Calculated properties

WC gives ordered In0.5Ga0.5As0.5Sb0.5 [P3m1] (in the InGaPSb lattice) a density of states within about 0.2 eV of the Fermi level of 0.120 states/eV per atom.
optB88-vdW predicts that Cu2LuLaO6 [R32] (4 GPa) has a calculated band gap of 0.00 eV.
Experimentally, TiN (Fm-3m) has a formation enthalpy of -337.86 kJ/mol (298 K). r2SCAN meta-GGA predicts that TiN [Pm-3m] has an energy of formation of -0.86 eV/atom.
HISS gives FeV3 [Pm-3n] a calculated band gap of 0.00 eV.
vdW-DF-cx gives GaRu3 [Fm-3m] (in the Co3Ga lattice) a density of states within about 0.2 eV of the Fermi level of 1.057 states/eV per atom and a mean Fermi velocity of 2.280 10⁵ m/s.
HSE06 hybrid DFT predicts that NiCeSi [I4_1md] has an energy of formation of -0.80 eV/atom.
AM05 gives HfMo3V2N6 [P3m1] a density of states within about 0.4 eV of the Fermi level of 0.439 states/eV per atom.
r2SCAN meta-GGA predicts that full-Heusler Ru2TiSi ([110] axis strained by +1%, remaining dimensions unchanged) has a mean distance to the nearest neighbour of 2.583 Å, a shortest distance from Ru to its first shell of neighbours of 2.582 Å and a longest distance from Ru to its first shell of neighbours of 2.602 Å.
rVV10 predicts that C44H34N2S6 [P-1] has a lowest optical phonon at the zone centre (negative if imaginary) of 14.49 cm⁻¹.
rev-vdW-DF2 gives MnGeTe3 [R-3] (spins alternating (0001) planes) a net moment of 0.00 μB/atom.
MS-B86bl gives cadmium silicon arsenide [Amm2] (remark: doubtful: it includes the strain energy of another functional's geometry) an energy relative to the I-42d order of 142.6 meV/atom.
DFT (PBEsol) gives NiRuIrSi3 [Pm] a density of 9.585 g/cm³, a mean distance to the nearest neighbour of 2.370 Å, a lattice constant a of 5.019 Å, a lattice constant b of 2.904 Å, a lattice constant c of 10.37 Å and a β of the conventional cell of 90.08 °.
evGW0@r²SCAN predicts that YLi3As2 [P-3m1] has a calculated smallest direct gap of 1.994 eV.
BEEF-vdW predicts that AlPtFe [P6_3/mmc] has an energy of formation of -0.53 eV/atom.
MACE-MPA-0 (machine-learned potential) predicts that Cs2Sr2PAs [P4mm] has a volume of 39.5 Å³/atom.
SevenNet-l3i5+D3(BJ) (machine-learned potential) gives C14H18Cu2Cl4N2 [C2/m] (remark: doubtful: it relaxed to a cell whose proportions differ from the given one's by over 8%) an energy of formation of -0.19 eV/atom.